DFT results

Compound, System, Method, Remark, Quadrupole coupling C_Q of ¹¹⁵In [MHz]
amorphous In-Zn-O with In:Zn = 5:1, "In atom (bonded to 5 O; 2.87 Å from the defect) at two interstitial H from a split H2 (charge 0; as one H on metal and a hydroxyl; the metals nearest to either H are In at 1.8 Å, Zn at 2.3 Å, Zn at 2.4 Å, In at 2.8 Å and In at 2.8 Å)", HSE06 on r2SCAN geometries, "such values missed their lab check, which had only other elements; a learned potential made the glass", -335